Computed values

## WCu7 in I4/mmm
MACE-MPA-0 (machine-learned potential) results
elastic stiffness constant C44: 93.42 GPa
ν_VRH: 0.397
longitudinal sound speed in the polycrystalline material: 4.472 km s⁻¹
aggregate shear-wave velocity V_S: 1.851 km s⁻¹
Debye temperature from elastic constants: 268.7 K